{"compound": "lanthanum bismuth aluminum oxide (LaBiAl2O6)", "space_group": "P-3m1", "method": "MACE-MPA-0+D3(BJ) (machine-learned potential)", "bulk modulus B [GPa]": 157}